{"compound": "CdZnI4", "space_group": "No. 218", "method": "r²SCAN", "K_0 [GPa]": 5}
{"compound": "molybdenum sulfide selenide", "space_group": "No. 164", "method": "r2SCAN+rVV10", "K_0 [GPa]": 51}